{"formula": "AlN", "case": "interstitial oxygen atom (O_i), total magnetization (μB): 1 for q = -1, 0 for q = -2, metastable minimum for q = -1", "xc": "r2SCAN", "remark": "one charge is never the lowest (negative U); from an extrapolated curve; such barriers missed their lab check, and real ones can be far lower", "classical hole capture barrier at charge -2 from the configuration coordinate diagram [eV]": 0.86}
{"formula": "c-In2O3", "case": "manganese substituting for indium (Mn_In), on In bonded to 6 O at 2.18 Å on average, magnetization 3 μB per cell at charge +1 and 4 μB per cell at charge 0, not the lowest-energy form at charge 0", "xc": "HSE06", "remark": "the host also self-traps holes; such barriers missed their lab check, and real ones can be far lower", "classical hole capture barrier at charge 0 from the configuration coordinate diagram [eV]": 0.13, "ΔE_b for h⁺ capture (Marcus), initial charge state 0 [eV]": 0.08}
{"formula": "HfZrO4", "sg": "Pc", "case": "strontium substituting for hafnium (Sr_Hf), spin state with total moment 1 μB for defect charge -1 and 0 μB for defect charge -2", "xc": "HISS", "remark": "one charge is never the lowest (negative U); such barriers missed their lab check, and real ones can be far lower", "ΔE_b for electron capture, q = -1 (classical, from potential energy curves along the configuration coordinate) [eV]": 1.34, "Marcus barrier height for electron trapping at the defect with charge -1 [eV]": 1.78}